DFT results

With HSE, we obtain for a near-interface V_Ga at SiO₂/GaN(11̄00) (distance from interface 2 into GaN = 1.5 Å, 4 bonds to N) (remark: one site in one model; a metastable level; the defect moves or rebonds away from this site; this method missed its lab check) a vertical charge transition level above the GaN VBM (charge +3 → +2) of 1.71 eV, an ionic relaxation energy in charge state +2 after a vertical transition from charge state +3 of 0.89 eV, a vertical charge transition level above the GaN VBM (charge +2 → +3) of -0.07 eV, an ionic relaxation energy in charge state +3 after a vertical transition from charge state +2 of 0.88 eV and a mass-weighted atomic displacement on charge capture or emission, ΔQ (+3/+2) of 4.3 amu^½ Å.
With r²SCAN-D4//ωB97X-D3(BJ), we obtain for gaseous AlMe2(iPr-amd) (name: (N,N'-diisopropylacetamidinato)dimethylaluminium) (remark: not checked against measurements; the ion is at best metastable) an anion VDE of 0.55 eV.
With HSE, we obtain for Ba on Hf's site next to Ti on Hf's site in monoclinic HfO2 [P21/c] (charge -3, spin 1/2, about C1 symmetry, nucleus: Hf with 7 O at 2.03 to 2.26 Å, 3.34 Å from the atom with the most spin) a N↑ − N↓ in the atom's Voronoi cell of 0.003 electrons and an integrated d spin density inside the atomic PAW sphere of 0.003 electrons.
With r²SCAN ΔSCF on r²SCAN+rVV10 geometries, we obtain for a surface Si atom (bonded to Cl and 2 Si, and to C of the adsorbate; 2.0 Å below the adsorbate-free surface's top heavy atom) beside reacted C2H4 (inserted into a surface Ge-Si bond) on Si₀.₅Ge₀.₅(100)-(2×1):Cl with one Cl per dimer atom (coverage = 0.82/nm2) (remark: one random arrangement of the alloy; other products may be lower) a Si 2p3/2 binding energy (referenced to the vacuum level of the adsorbate-free surface, calibrated to one measured line) of 106.07 eV, a Si 2p3/2 relative binding energy (substrate line set to zero) of 0.76 eV, a Si 2p3/2 XPS shift due to initial-state effects, measured from the substrate's own peak of 0.24 eV and a final-state term of ΔE_B(Si 2p3/2) relative to the substrate peak of 0.52 eV.